{"compound": "corundum (aluminum(III) oxide)", "system": "chlorine–nitrogen complex (Cl_O–N_O), charge 0, C1 symmetry, local vibrational mode: the only one", "method": "DFT (r2SCAN)", "share of the mode's kinetic energy (on the defect's N)": 0.72, "share of the mode's kinetic energy (on an Al 1.83 Å from the defect's N, the higher in share of 2 such)": 0.06, "share of the mode's kinetic energy (on an Al 1.83 Å from the defect's N, the lower in share of 2 such)": 0.04, "angle of the motion from the c axis (for the defect's N) [degrees]": 47}
{"compound": "CH3CH(CH2)OH/Mo(110) adsorption system", "method": "optB88-vdW//rev-vdW-DF2", "remark": "the same calculation in rev-vdW-DF2 missed its lab check", "formation energy (against CH4(g), H2O(g) and H2(g)) [eV]": 1.27}
{"compound": "TiCpCl2 adsorbed on Al-terminated Al3Ti(110)", "method": "RPBE//rev-vdW-DF2", "remark": "the same calculation in rev-vdW-DF2 missed its lab check", "formation energy (against Ti(s), CH4(g), HCl(g) and H2(g)) [eV]": 2.69}
{"compound": "Si:ZrO2, monoclinic P21/c, with Si on 6.25% of cation sites and uncompensated V_O on 1.56% of O sites", "system": "stress-free, Zr30Si2O63 SQS supercell, one configuration", "method": "HSE06 on r²SCAN+rVV10 geometries", "remark": "not checked against measurements", "computed band gap (counting any defect levels) [eV]": 3.37}
{"compound": "HF-induced splitting of AlF2(H2O)-OAl(OH)2(H2O) (Al2O3 model cluster) at its Al–O bond with H3O⁺ as co-reactant under aqueous conditions", "system": "via initial addition of the incoming ligand to the metal, 1 M etchant as a preformed complex, 3 added explicit waters", "method": "ωB97M-V/SMD//B3LYP-D4", "remark": "this method missed its lab check; includes the metal's uptake of water; the metal may hold too few waters; forms with a further bridge, which can be much lower, were left out", "Gibbs energy of the reactant complex relative to the separated reactants (25 °C) [kJ/mol]": -45.7, "Gibbs energy of the first transition state relative to the separated reactants (Al-F forms, 25 °C) [kJ/mol]": -8.2, "Gibbs energy of the intermediate relative to the separated reactants (with the bond whole and a new group other than water on the metal, 25 °C) [kJ/mol]": -76.0, "Gibbs energy of the second transition state relative to the separated reactants (Al-O breaks, 25 °C) [kJ/mol]": -39.3, "Gibbs energy of the product complex relative to the separated reactants (25 °C) [kJ/mol]": -43.8}
{"compound": "free-standing (001) slab of polar orthorhombic (Pca21) Hf0.5Zr0.5O2 with 6 cation layers", "system": "polar axis along c, alternating Hf/Zr layers, substitution of 2 F for one O, 2 per face per 26 Å² cell, face polarity labels taken from the as-cut slab", "method": "r²SCAN+rVV10", "remark": "not checked against measurements", "energy of the crystal that it was cut from relative to the bulk monoclinic (P21/c) phase [meV per cation]": 39.3}
{"compound": "GaN", "space_group": "P63mc", "system": "Ti on Ga's site at the threading screw (c-type) dislocation, Burgers vector [0001], line along [0001], lowest core structure found, one defect per 10.4 Å of line", "method": "HSE06 on r²SCAN geometries", "remark": "the same calculation in r2SCAN missed its lab check in Si", "binding energy to the dislocation (positive if they attract, Fermi level 1.36 eV above the valence band) [eV]": 0.96, "binding energy to the dislocation (positive if they attract, Fermi level 3.07 eV above the valence band) [eV]": 1.30}
{"compound": "amorphous gallium zinc oxide with an atomic Ga:Zn ratio of 1:5", "system": "H atom (neighbours Ga at 1.62 Å (which has 3 O), Zn at 1.79 Å (3 O); nearest O at 2.75 and 2.77 Å; H at 1.86 Å) at an O vacancy holding two H (charge +2; as one H on metal and a hydroxyl; the missing O was bonded to 2 Ga and 1 Zn; nearest metals Ga at 1.4 Å, Zn at 1.9 Å, Ga at 2.3 Å, Zn at 3.6 Å and Zn at 3.6 Å)", "method": "HSE06 on r²SCAN geometries", "remark": "such values missed their lab check, which had only other elements; a learned potential made the glass; includes a lasting rearrangement of the glass", "quadrupole coupling C_Q of ²H [MHz]": 0.074, "field-gradient asymmetry η": 0.35}
{"compound": "the reaction Al(acac)I* → AlI* + acac* on Al/Co-terminated CoAl(110)", "system": "acac: acetylacetonate", "method": "r²SCAN+rVV10//rev-vdW-DF2", "remark": "this method puts whole depositions too far uphill; a pose with a barely broken bond is lower; the slab's lower magnetic state isn't used", "reaction energy (each species adsorbed separately) [eV]": 0.49}
{"compound": "amorphous HfO2 (6.7 F nm⁻²)", "system": "etch step *HfF5 + *O + HF(g) + HF(g) → *HfF5-F + *O-H + HF(g) (HF splitting its H-F bond over HfF5 and O, with a second HF as the proton's relay), at a site where one Hf atom starts bonded to F at 1.89, F at 2.06, F at 2.09, F at 2.15, F at 2.16, O at 1.96 Å, 1.19 nm² cell", "method": "r²SCAN+rVV10", "remark": "not checked against measurements; one patch of a glass that a learned potential made; one site of one small amorphous model; the surface is metastable, as it has a lower form", "co-adsorption energy of both molecules before reaction (negative if bound) [eV]": -1.53, "reaction energy (from the separated reactants to the separated products) [eV]": -0.58, "reaction energy (from the separated reactants to the separated products, at the best site found) [eV]": -0.89, "reaction energy (from the separated reactants to the adsorbed products, before desorption) [eV]": -1.52}
{"compound": "W_Ta in TaSi2(10-12) (Si-terminated, site depth 4.2 Å)", "method": "rev-vdW-DF2", "height of W above the clean surface's top atoms [Å]": -4.17, "displacement of W from the lattice site [Å]": 0.02, "distance from W to the nearest Si [Å]": 2.59, "Bader charge of W [e]": 0.17, "largest displacement of a host atom [Å]": 0.04}
{"compound": "pristine NiAl(110)", "system": "C atom (bonded to O and Co, and to Ni of the surface) of intact adsorbed Co(CO)3(NO), 1.08 nm⁻² coverage", "method": "RPBE ΔSCF on r²SCAN+rVV10 geometries", "remark": "not checked against measurements", "core-level C 1s binding-energy shift (relative to C bonded to O and Co in gaseous Co(CO)3(NO), after adding the adsorbate-free surface's work function) [eV]": -3.25}
{"compound": "(0001)-oriented β-Si3N4 with surface concentrations of 6.0 × 10¹⁴ NH2/cm² and 6.0 × 10¹⁴ NH/cm²", "system": "Br atom (bonded to Br, and to N of the surface; accepting an H bond from N) of intact adsorbed Br2, 0.67 nm⁻² coverage", "method": "r²SCAN ΔSCF on r²SCAN+rVV10 geometries", "remark": "not checked against measurements; less sure, as electrons probably drifted into a level that the hole pulls down", "core-level Br 3d5/2 binding-energy shift (relative to Br bonded to Br in gaseous Br2) [eV]": -3.64, "final-state (screening) part of the Br 3d5/2 shift (relative to Br bonded to Br in gaseous Br2) [eV]": -2.07}
{"compound": "Ru(0001) slab with an ordered (2×2) overlayer of O adatoms in threefold hcp positions (¼ monolayer)", "system": "N atom (bonded to 2 C and Ta; one of 5 alike) of intact adsorbed Ta(NMe2)5, 0.99 nm⁻² coverage", "method": "PBEsol ΔSCF on r²SCAN+rVV10 geometries", "remark": "not checked against measurements; the hole is probably overscreened in this small cell", "core-level N 1s binding-energy shift (relative to N bonded to 2 C and Ta in gaseous Ta(NMe2)5, 1.44, 1.45 and 2.03 Å from its heavy neighbours, after adding the adsorbate-free surface's work function) [eV]": 0.35}
{"compound": "the product complex of the gas-phase reaction MoOCl4 + Si(OSiH3)3 → MoOCl3 + SiCl(OSiH3)3", "system": "doublet; second reactant: a molecular model of an E′ centre, which is a threefold Si with an unpaired electron; surface modeled: silica", "method": "PW6B95-D3(BJ)//ωB97X-D3(BJ)", "remark": "not checked against measurements", "enthalpy at 298 K relative to the separated reactants [kJ/mol]": -353.7}
{"compound": "the gas-phase ligand exchange MoH2Cp2 + AlH3 → MoH3Cp + AlH2Cp", "method": "PBE0-D3(BJ)//ωB97X-D3(BJ)", "remark": "not checked against measurements", "transition-state enthalpy at 298 K (relative to the separated reactants, singlet path, step 2 of 2) [kJ/mol]": 2.3}
{"compound": "thermal ALD of RuSi on Ru/Si-terminated CsCl-type RuSi(110) from Ru(acac)2(CO)2, then Si2H6", "system": "doses: 10 Pa for 2 s then 100 Pa for 10 s, with 5 s purges, acac: acetylacetonate", "method": "a mean-field microkinetic model on r²SCAN+rVV10//rev-vdW-DF2 (worse than guessing on published processes)", "remark": "this model missed its lab check; the model has no sink for the precursor's carbon, so any that stays limits growth; saturation is unsure, as dense layers rebuild the surface; no growth of RuSi, with solid SiO2 favoured; that may be false, as this functional puts deposition too far uphill", "net Ru growth per cycle (200 °C) [atoms/nm²]": 0.00, "net Si growth per cycle (200 °C) [atoms/nm²]": 0.00, "net Ru growth per cycle (300 °C) [atoms/nm²]": 0.00, "net Si growth per cycle (300 °C) [atoms/nm²]": 0.00, "net Ru growth per cycle (400 °C) [atoms/nm²]": 0.00, "net Si growth per cycle (400 °C) [atoms/nm²]": 0.00}
{"compound": "Al", "space_group": "Fm-3m", "system": "Mn-H pair (Mn on Al's site and interstitial H), 108-site supercell", "method": "PBEsol on rescaled r²SCAN geometries", "remark": "not checked against measurements; takes r2SCAN's k-mesh correction, which is too large for this functional; the functionals find different magnetic states; may not be converged with the k-mesh; only an order of magnitude, with no vibrational entropy", "log10 of the equilibrium pairing constant (the pairs' concentration over the product of the lone atoms', all per host atom, in dilute solution at 100 °C)": 3.6, "log10 of the equilibrium pairing constant (the pairs' concentration over the product of the lone atoms', all per host atom, in dilute solution at 400 °C)": 2.3}
{"compound": "free-standing (100) slab of tetragonal (P42/nmc) ZrO2 with 8 cation layers", "system": "indexed with a = 3.6 Å, b = 3.6 Å, c = 5.2 Å, 1 × (O → NH) per 37 Å² on each surface", "method": "PBEsol on r²SCAN+rVV10 geometries", "remark": "not checked against measurements", "energy of the crystal that it was cut from relative to the bulk monoclinic (P21/c) phase [meV per cation]": 78.7}
{"compound": "free pair of neutral antimony and tantalum atoms", "system": "lowest electronic state found, relative to the separated-atom limit", "method": "scalar-relativistic ωB97M-V", "remark": "not checked against measurements; lacks spin-orbit coupling, which matters here", "interaction energy (1.1 Å apart) [eV]": 187.0, "interaction energy (1.2 Å apart) [eV]": 123.6, "interaction energy (1.3 Å apart) [eV]": 81.79, "interaction energy (1.4 Å apart) [eV]": 54.06, "interaction energy (1.5 Å apart) [eV]": 35.84, "interaction energy (1.6 Å apart) [eV]": 23.69}
{"compound": "Si(100)-(2×1), with one H on each dimer atom", "system": "etch step (*Si)2(*SiH)SiF + HF(g) → (*Si)(*SiH)SiF2 + *SiH (HF breaking the Si-Si back bond; biaxially strained by +2%), 1.23 nm² cell", "method": "r²SCAN+rVV10", "remark": "its k-points omit Γ, so the gap may be too wide", "highest occupied level of the slab (before the step, relative to vacuum) [eV]": -5.61, "lowest unoccupied level of the slab (before the step, relative to vacuum) [eV]": -4.00}
{"compound": "gas-phase reaction Ca(NMe2)2 → Ca(NMe2) + NMe2", "method": "a collision-limit estimate on ωB97M(2)//PBE0-D3(BJ)", "remark": "not checked against measurements", "log10 of an upper bound on the high-pressure rate constant in s⁻¹ (200 °C)": -8.7, "log10 of an upper bound on the high-pressure rate constant in s⁻¹ (300 °C)": -3.9, "log10 of an upper bound on the high-pressure rate constant in s⁻¹ (400 °C)": -0.5}
{"compound": "amorphous In-Ga-Zn oxide (In:Ga:Zn = 3:1:1)", "system": "O atom (bonded to 3 In and 1 Ga; 3.62 Å from the defect) at an O vacancy (charge +2; the missing O was bonded to 2 In and 2 Zn; nearest metals In at 2.0 Å, Zn at 2.3 Å, Zn at 2.3 Å, In at 3.0 Å and Zn at 3.4 Å)", "method": "DFT (r2SCAN)", "remark": "not checked against measurements; a learned potential made the glass; includes a lasting rearrangement of the glass; without the cell's charged background, about 0.2 eV higher per unit of positive charge; with the core hole its sign may differ", "initial-state O 1s binding-energy shift (relative to its element's mean in the defect-free film) [eV]": 0.44, "initial-state O 1s binding-energy shift (relative to the same atom without the defect) [eV]": -0.12}
{"compound": "pair of neutral Tl atoms in vacuum", "system": "lowest electronic state found, relative to the separated-atom limit", "method": "scalar-relativistic Hartree-Fock", "remark": "not checked against measurements; lacks spin-orbit coupling, which matters here", "interaction energy (2 Å apart) [eV]": 6.514, "interaction energy (2.2 Å apart) [eV]": 2.674, "interaction energy (2.4 Å apart) [eV]": 0.940, "interaction energy (2.6 Å apart) [eV]": 0.188}
{"compound": "addition reaction MoO2I2 + BH3 → MoH(O)(BH2O)I2 in the gas phase", "method": "ωB97X-D3(BJ)", "Hirshfeld charge on the Mo in the first reactant [e]": 0.75, "B-H distance (reacting bond in the second reactant) [Å]": 1.20, "B-H Mayer bond order (reacting bond in the second reactant)": 0.98, "Hirshfeld charge on the B in the second reactant [e]": 0.18}
{"compound": "abstraction SiH3N(CH3)2(g) + NH2(g) → SiH2N(CH3)2(g) + NH3(g)", "method": "transition-state theory with Eckart tunneling on PW6B95-D3(BJ)//ωB97X-D3(BJ)", "log10 of the rate constant in cm³ molecule⁻¹ s⁻¹ (100 °C, high-pressure limit)": -13.5, "log10 of the rate constant in cm³ molecule⁻¹ s⁻¹ (200 °C, high-pressure limit)": -13.4, "log10 of the rate constant in cm³ molecule⁻¹ s⁻¹ (300 °C, high-pressure limit)": -13.3, "log10 of the rate constant in cm³ molecule⁻¹ s⁻¹ (400 °C, high-pressure limit)": -13.2}
{"compound": "V_N near the interfaces of Si3N4 on polar-terminated Al0.25Ga0.75N", "system": "1.2 Å into the amorphous Si3N4 from interface 1, the metal face, (0001), of Al0.25Ga0.75N against Si3N4, at a site bonded to 1 Ga + 2 Si", "method": "hybrid DFT (HSE06)", "remark": "one site in one model", "net spin moment (charge state -1) [μB]": 0.00, "shortest distance across the vacancy, Si-Si (charge state -1) [Å]": 2.33}
{"compound": "polar orthorhombic HfO2 (space group 29) with cation-site Gd at 6.25% and compensating O vacancies on 1.56% of the O sublattice", "system": "film orientation (001), biaxial strain -1%, alloy model: one Hf30Gd2O63 SQS, domain state: single, tensor axes: 1 = long axis, 3 = P direction from the fluorite reference", "method": "r²SCAN+rVV10", "remark": "not checked against measurements", "piezoelectric constant e33 [C/m²]": -1.17, "piezoelectric constant e31 [C/m²]": -1.04, "piezoelectric constant e32 [C/m²]": -1.45, "piezoelectric constant e15 [C/m²]": -0.09, "piezoelectric constant e24 [C/m²]": 0.68}
{"compound": "gaseous LaOCl", "system": "name: chlorooxolanthanum", "method": "ωB97M-V//ωB97X-D3(BJ)", "La 6s share of the extra electron's orbital in the relaxed anion [%]": 61, "La 5d share of the extra electron's orbital in the relaxed anion [%]": 7, "share of the extra electron's orbital in the relaxed anion that lies outside the free atoms' occupied shells [%]": 29, "root-mean-square radius of the extra electron's orbital in the relaxed anion [Å]": 3.0}
{"compound": "(110) face of bare tungsten", "system": "ordered monolayer of the thiol C11H24OS (R-SH → RS* + ½ H2, R = 11-hydroxyundecyl), 2-molecule cell, 4.04 molecules/nm²", "method": "rev-vdW-DF2", "remark": "this kind of calculation missed its lab check", "monolayer thickness (from the uncoated surface's top atom to the molecules', not counting H) [Å]": 12.5}
{"compound": "fluorine-on-oxygen substitutional defect in InGaZnO4 (amorphous)", "system": "on a threefold-coordinated O site with Ga (1.83, 1.85 Å) and Zn (1.96 Å) neighbors in the pristine host", "method": "hybrid DFT (HSE06)", "remark": "a learned potential made the glass; not checked against measurements; one site in one model", "reaction energy of filling the O vacancy (negative if favourable) (from ½F2, charge 0 when empty and +1 when filled, Fermi level at the conduction band minimum) [eV]": -4.12, "reaction energy of filling the O vacancy (negative if favourable) (from ½F2, charge +2 when empty and +1 when filled, Fermi level at the conduction band minimum) [eV]": -4.18}
{"compound": "aluminium nitride", "system": "magnesium–hydrogen complex (Mg_Al–H_i), ground-state structure at each charge state q", "method": "DD-r²SCAN", "remark": "not checked against measurements", "relaxation volume (charge +1, Fermi level at the valence band top) [Å³]": 7.5, "relaxation volume (charge +1, Fermi level at the conduction band bottom) [Å³]": 14.5, "slope of the formation energy with tensile biaxial strain in the (001) plane (charge +1, Fermi level at the valence band top) [meV/%]": -101, "slope of the formation energy with tensile strain under uniaxial stress along [100] (charge +1, Fermi level at the valence band top, minimum over orientations) [meV/%]": -62, "slope of the formation energy with tensile strain under uniaxial stress along [100] (charge +1, Fermi level at the valence band top, maximum over orientations) [meV/%]": -23}